Crystal	Space group	System	Functional	Remark	Electron affinity [eV]	experimental value
InGa2AlSb4	R3m	(11-20) surface, 11.0 Å film	DFT-PBEsol	-	4.1	-
TiSc2SiO7(010) slab	Cm, No. 8	13.0 Å film	DFT-PBEsol	-	2.5	-
anatase HfO2(001) slab	I41/amd, No. 141	7.8 Å film	DFT-PBEsol	-	2.3	HfO2 (phase not stated): electron affinity 2.7 eV
MgCdTe2	R3m	(11-20) surface, 7.0 Å film	r²SCAN+rVV10	-	3.5	-
ZnGeN2(11-20) slab	R3m, No. 160	9.7 Å film	DFT-PBE	-	5.0	-
Ga3As2Sb(010) slab	Cc, No. 9	3.6 Å film	HSE06@PBE	-	3.3	-
SnTiO4(010) slab	Cmmm, No. 65	10.0 Å film	DFT-PBE	-	5.5	-
LaSi2TaO8(100) slab	I-4m2, No. 119	6.9 Å film	DFT-PBE	-	4.1	-
Cd2ZnS2Se	P3m1	(11-20) surface, 8.3 Å film	AM05	-	3.9	-
Ge2SiP3	Cm, No. 8	two-dimensional (2D) nanosheet, 1 layer	RPBE+D3	-	3.8	-
InSb	-	(110) film, about 9 Å thick	DFT-r2SCAN	-	3.8	-
InGaSSe	-	sheet	DFT-HSE06	doubtful	4.3	-
cotunnite-type BaCl2(010) slab	-	4.7 Å film	HSE06@PBE	-	1.8	-
rock-salt BaS(110) slab	Fm-3m, No. 225	11.4 Å film	BLYP+D3(BJ)	-	1.3	BaS (cubic, Fm-3m): electron affinity 0.84 eV (800 K)
WSeS	C2/m, No. 12	two-dimensional (2D) nanosheet, 4 layers	r²SCAN+D3(BJ)-ATM	-	3.9	-
Ge2Sc2Se5	P-3m1	sheet, 1 layer	DFT (LDA)	-	5.1	-
beta-BiF3(001) slab	-	7.6 Å film	DFT-PBE	-	3.3	-
ZrHf2S2Se4	Cm, No. 8	two-dimensional (2D) nanosheet, 1 layer	rev-vdW-DF2	-	5.3	-
wurtzite CdTe(10-10) slab	P63mc, No. 186	4.0 Å film	DFT-PBEsol	-	3.6	CdTe (F-43m): electron affinity 4.28 eV (p-type)
KTlBr2	P-3m1	(11-20) surface, 4.5 Å film	DFT-PBEsol	-	2.1	-
BiCaS2F	P4/nmm, No. 129	two-dimensional (2D) nanosheet, 1 layer	r²SCAN+D3(BJ)	-	4.0	-
InScN2	-	(11-20) thin film, about 7 Å thick	DFT-PBE	-	3.3	-
A-type Y2O3(0001) slab	P-3m1, No. 164	5.8 Å film	DFT (LDA)	-	2.9	Y2O3 (Ia-3): electron affinity 1.84 eV
In3NAs2	P3m1	(11-20) surface, 4.0 Å film	DFT (LDA)	-	4.0	-